Within rev-vdW-DF2, Zr(CH3O) adsorbed on the ZrAl3(110) surface, D0₂₃ structure, Al-terminated is found to have a shortest bond from adsorbate Zr to surface Al of 2.81 Å, a C-H bond length within the adsorbate of 1.10 Å, a Zr-O bond length within the adsorbate of 1.92 Å and a C-O bond length within the adsorbate of 1.41 Å.